First-principles data

crystal	symmetry	case	functional	remark	result
bare Mo(110)	-	C atom (bonded to H, 2 C and Hf, and to Mo of the surface) of intact adsorbed Hf(MeCp)2Me(OMe), coverage 0.65 per nm²	PBEsol ΔSCF on r²SCAN+rVV10 geometries	not checked against measurements; partly dissociated, with a bond stretched by over 18%; at best metastable, as a reacted form is lower	core-level C 1s binding-energy shift (relative to C bonded to H, 2 C and Hf in gaseous Hf(MeCp)2Me(OMe), a mean over 4 such atoms, after adding the adsorbate-free surface's work function) -0.30 eV
bare β-Si3N4(0001)	-	C atom (bonded to 3 H and C; one of 4 alike) of intact adsorbed Zr(NEtMe)4, coverage 0.67 per nm²	r²SCAN ΔSCF on r²SCAN+rVV10 geometries	not checked against measurements; the surface is metastable, as it has a lower form; partly dissociated, with a bond stretched by over 18%	C 1s core-level shift (CLS) relative to C bonded to 3 H and C in gas-phase Zr(NEtMe)4 0.37 eV; initial-state part of the C 1s shift (relative to C bonded to 3 H and C in gaseous Zr(NEtMe)4) 1.34 eV; final-state (screening) part of the C 1s shift (relative to C bonded to 3 H and C in gaseous Zr(NEtMe)4) -0.97 eV
dried amorphous SiO2 substrate with exposed, strained silicon sites and 1.4 × 10¹⁴ free OH groups per cm²	-	C atom (bonded to 2 H and 2 C; C-C 1.51 to 1.52 Å) of intact adsorbed (benzene)(1,3-cyclohexadiene)ruthenium, at a coverage of 0.69/nm²	r²SCAN ΔSCF on r²SCAN+rVV10 geometries	not checked against measurements; one small patch, and a learned potential made the glass; the surface is metastable, as it has a lower form	core-level C 1s binding-energy shift (relative to C bonded to 2 H and 2 C in gaseous Ru(C6H6)(chd)) 1.61 eV; initial-state part of the C 1s shift (relative to C bonded to 2 H and 2 C in gaseous Ru(C6H6)(chd)) 2.20 eV; final-state (screening) part of the C 1s shift (relative to C bonded to 2 H and 2 C in gaseous Ru(C6H6)(chd)) -0.59 eV
hydroxylated monoclinic HfO2(-111) surface (2.3 terminal OH/nm², 2.3 bridging OH/nm²)	-	C atom (bonded to 3 H and F) of intact adsorbed CH3F, at a coverage of 0.76/nm²	r²SCAN ΔSCF on r²SCAN+rVV10 geometries	not checked against measurements; less sure, as electrons probably drifted into a level that the hole pulls down	chemical shift of the carbon 1s binding energy relative to carbon bound to 3 H and F in CH3F vapour -1.08 eV; final-state relaxation contribution to the C 1s BE shift with respect to the C atom bonded to 3 H and F in the gas-phase CH3F molecule -1.53 eV
OH/H-terminated Si(100)-(2×1) (one of each per dimer, all OH on the same side of the dimer row)	-	C atom (in a molecule with no bond to the surface; bonded to 2 H and 2 C; one of 2 alike) of intact adsorbed BuNH2, at a coverage of 0.85/nm²	HSE06 ΔSCF on r²SCAN+rVV10 geometries	not checked against measurements; the surface is metastable, as it has a lower form	core-level C 1s binding-energy shift (relative to C bonded to 2 H and 2 C in gaseous BuNH2, a mean over 2 such atoms) -0.97 eV
SiO2 layer on the 4H-SiC(1-100) surface	-	C atom (bonded to 4 Si at 1.86 to 2.03 Å; 2.9 Å from the defect's centre; 1.0 Å into the 4H-SiC from the interface) at interstitial H (charge -1; 1.2 Å into the amorphous SiO2 from the interface) in a stack	HSE06 ΔSCF	atoms' shifts narrowly missed their lab check; one small model of the interface; its carriers may lie in a trap of the stack's own; atoms move off their sites; the H stays a proton, with its electrons on the stack's own atoms	C 1s BE shift (reference: mean peak position inside defect-free 4H-SiC) -0.65 eV
bare Ir(111)	-	C atom (bonded to 3 H and C; C-C 1.51 Å; one of 2 alike) of intact adsorbed Ir(acac)3, coverage 0.63 per nm²	RPBE ΔSCF on r²SCAN+rVV10 geometries	not checked against measurements	core-level C 1s binding-energy shift (relative to C bonded to 3 H and C in gaseous Ir(acac)3, after adding the adsorbate-free surface's work function) -0.77 eV
bare Ge(100), with buckled dimers (p(2×2))	-	C atom (bonded to 3 H and C; one of 2 alike) of intact adsorbed acetylacetone (enol), coverage 0.78 per nm²	PBEsol ΔSCF on r²SCAN+rVV10 geometries	not checked against measurements	core-level C 1s binding-energy shift relative to C bonded to 3 H and C in gaseous Hacac, a mean over 2 such atoms -1.56 eV
bare TiN(100)	-	C atom (bonded to 3 H and Al; one of 2 alike) of intact adsorbed AlHMe2, coverage 0.86 per nm²	r²SCAN ΔSCF on r²SCAN+rVV10 geometries	not checked against measurements; the hole is probably overscreened in this small cell	core-level C 1s binding-energy shift (relative to C bonded to 3 H and Al in gaseous AlHMe2, after adding the adsorbate-free surface's work function) -2.29 eV; final-state (screening) part of the C 1s shift (relative to C bonded to 3 H and Al in gaseous AlHMe2, after adding the adsorbate-free surface's work function) -2.11 eV
hydroxylated m-ZrO2(001) at a bridging OH coverage of 7.5 nm⁻²	-	C atom (in C6H16HfN2; bonded to 3 H and N; one of 2 alike) of the adsorbed product of the step O-H* + O-Hf(NEtMe)3* → (O)2Hf(NEtMe)2* + HNEtMe (earlier: Hf(NEtMe)4 binds at O-H and loses NEtMe as HNEtMe), at a coverage of 0.93/nm²	HSE06 ΔSCF on r²SCAN+rVV10 geometries	not checked against measurements; the product may have lower forms	C 1s binding-energy shift relative to gas-phase Hf(NEtMe)4 (C bonded to 3 H and N), averaged over 4 atoms of this kind -0.07 eV
4H-silicon carbide	P63mc	point defect Ir_{Si}, 4H polytype, charge +1, on the Si site with 4 C at 1.88 to 1.89 Å, atom: C with 3 Si at 1.90 Å and 1 Ir at 1.98 Å, 2.0 Å from the defect	PBEsol ΔSCF on r²SCAN geometries	such values missed their lab check	C 1s BE shift referenced to the same crystallographic site in the pristine host 0.94 eV; C 1s XPS chemical shift vs. the mean of all carbon sites in the defect-free crystal 0.91 eV
hydroxylated anatase TiO2(001) slab with 4.7 terminally bound OH per nm² of surface	-	C atom (bonded to H, C and N; one of 2 alike) of intact adsorbed 1,3-dimethylimidazol-2-ylidene, at a coverage of 0.78/nm²	HSE06 ΔSCF on r²SCAN+rVV10 geometries	not checked against measurements; the real surface's full reconstruction is left out; at best metastable, as a reacted form is lower	core-level C 1s binding-energy shift (relative to C bonded to H, C and N in gaseous IMe) 0.56 eV
hydroxylated wurtzite ZnO(10-10) (OH_t 3.0 nm⁻², OH_br 3.0 nm⁻², H2O 3.0 nm⁻²)	-	C atom (in C2H3O2; bonded to 3 H and C) of reacted acetic acid (split into C2H3O2 (on Zn) and H (on O)), at a coverage of 0.75/nm²	r²SCAN ΔSCF on r²SCAN+rVV10 geometries	not checked against measurements; other products may be lower	C 1s core-electron binding energy shift (ΔCEBE) relative to C bound to 3 H and C in an isolated AcOH molecule -1.41 eV; C 1s chemical shift in the initial-state approximation, referenced to carbon bonded to 3 H and one C in the free AcOH molecule -0.15 eV; C 1s final-state shift vs. C with 3 H and one C as nearest neighbors in AcOH vapor -1.26 eV
amorphous InGaZnO4 with 6.9 OH per nm²	-	C atom (bonded to 2 H, C and In) of intact adsorbed (3-dimethylaminopropyl)dimethylindium, coverage 0.86 per nm²	r²SCAN ΔSCF on r²SCAN+rVV10 geometries	not checked against measurements; one small patch, and a learned potential made the glass; the surface is metastable, as it has a lower form; partly dissociated, with a bond stretched by over 18%; a bond of the surface opens	core-level C 1s binding-energy shift (relative to C bonded to 2 H, C and In in gaseous InMe2(dmp)) -0.52 eV; initial-state part of the C 1s shift (relative to C bonded to 2 H, C and In in gaseous InMe2(dmp)) 0.35 eV; final-state (screening) part of the C 1s shift (relative to C bonded to 2 H, C and In in gaseous InMe2(dmp)) -0.87 eV
Ru(0001) surface with a monolayer of hydrogen adsorbed at fcc hollow sites	-	C atom (bonded to 3 H and C; one of 6 alike) of intact adsorbed SiH2(NHtBu)2, at a coverage of 0.63/nm²	PBEsol ΔSCF on r²SCAN+rVV10 geometries	not checked against measurements; at best metastable, as a reacted form is lower; the hole is probably overscreened in this small cell; a charge-transfer final state, so the main line may lie higher	core-level C 1s binding-energy shift (relative to C bonded to 3 H and C in gaseous SiH2(NHtBu)2, after adding the adsorbate-free surface's work function) -0.19 eV
clean Cu(111)	-	C atom (bonded to N and 3 C; one of 2 alike) of intact adsorbed W(NtBu)2(NMe2)2, at a coverage of 0.67/nm²	RPBE ΔSCF on r²SCAN+rVV10 geometries	not checked against measurements	core-level C 1s binding-energy shift (relative to C bonded to N and 3 C in gaseous W(NtBu)2(NMe2)2, after adding the adsorbate-free surface's work function) -0.06 eV
clean Pt(111)	-	C atom (in CH3Ga; bonded to 3 H and Ga) of reacted GaMe3 (split into CH3Ga (on Pt) and 2 × CH3 (on Pt)), at a coverage of 0.94/nm²	r²SCAN ΔSCF on r²SCAN+rVV10 geometries	not checked against measurements; other products may be lower	work-function-corrected C 1s BE shift (adsorbate-free surface Φ added) relative to C coordinated to 3 H and one Ga in trimethylgallium (TMG) vapor -0.21 eV; initial-state part of the C 1s shift (relative to C bonded to 3 H and Ga in gaseous GaMe3, after adding the adsorbate-free surface's work function) 1.92 eV; final-state (screening) part of the C 1s shift (relative to C bonded to 3 H and Ga in gaseous GaMe3, after adding the adsorbate-free surface's work function) -2.13 eV
Cl/Si0.5Ge0.5(100)-(2×1) with two Cl per dimer, one on each atom	-	C atom (in C2H4; bonded to 2 H and C, and to Ge of the surface) of reacted C2H4 (inserted into a surface Ge-Si bond), at a coverage of 0.82/nm²	r²SCAN ΔSCF on r²SCAN+rVV10 geometries	not checked against measurements; one random arrangement of the alloy; other products may be lower	C 1s core-electron binding energy shift (ΔCEBE) relative to C bound to 2 H and C in an isolated C2H4 molecule -1.12 eV; C 1s chemical shift in the initial-state approximation, referenced to carbon bonded to 2 H and one C in the free C2H4 molecule 1.60 eV; C 1s final-state shift vs. C with 2 H and one C as nearest neighbors in C2H4 vapor -2.72 eV
amorphous Al2O3 with 7.2 OH per nm²	-	C atom (in a molecule with no bond to the surface; bonded to H, 2 C and Ru; one of 5 alike) of intact adsorbed (2,4-dimethylpentadienyl)(ethylcyclopentadienyl)ruthenium, coverage 0.90 per nm²	r²SCAN ΔSCF on r²SCAN+rVV10 geometries	not checked against measurements; one small patch, and a learned potential made the glass; the surface is metastable, as it has a lower form	core-level C 1s binding-energy shift (relative to C bonded to H, 2 C and Ru in gaseous Ru(EtCp)(dmpd), a mean over 5 such atoms) -0.22 eV; initial-state part of the C 1s shift (relative to C bonded to H, 2 C and Ru in gaseous Ru(EtCp)(dmpd), a mean over 5 such atoms) 0.42 eV; final-state (screening) part of the C 1s shift (relative to C bonded to H, 2 C and Ru in gaseous Ru(EtCp)(dmpd), a mean over 5 such atoms) -0.64 eV
cubic diamond (carbon)	-	(B_{C} + Mg_{C}) complex, charge -1, atom: C with 1 B at 1.52 Å, 3 C at 1.54 to 1.57 Å and 1 Mg at 2.40 Å, 1.5 Å from the defect	r²SCAN ΔSCF	such values missed their lab check; one k-point can split like atoms by about 0.3 eV	C 1s core-level shift relative to the perfect crystal -0.96 eV; initial-state C 1s binding-energy shift with respect to the pristine crystal -0.95 eV; final-state relaxation contribution to the C 1s BE shift from the perfect-lattice value -0.01 eV